Simulation summary

[revPBE] K₂Cd(CN)₄ (potassium tetracyanocadmate) (Fd3̄m): orientation-averaged shear modulus G = 3.57 GPa, E_iso = 9.74 GPa, isotropic Poisson ratio ν = 0.364, C11 = 17.2 GPa, C12 = 9.3 GPa, C13 = 9.3 GPa
[revPBE] PtAs2 (Pa-3): orientation-averaged shear modulus G = 80.9 GPa, E_iso = 201 GPa, isotropic Poisson ratio ν = 0.242, C11 = 279 GPa, C12 = 55.2 GPa, C13 = 55.2 GPa